Computed values

| Formula | System | Functional | Remark | d_avg of the bonds involved in the stretching mode [Å] | Cartesian harmonic force constant k coupling the two atoms along their bond [eV/Å²] |
|---|---|---|---|---|---|
| α-cristobalite SiO2(101) with 4.9 single silanols per nm² | band of the antisymmetric Si-O stretch of O bonded to two Si (one mode per cell) at the reacting site after the step O-H* + SiMe3(NEt2) → O-SiMe2(NEt2)* + CH4, 1.6 nm² cell | r2SCAN+rVV10 | the product may have lower forms | 1.620 | 26.2 |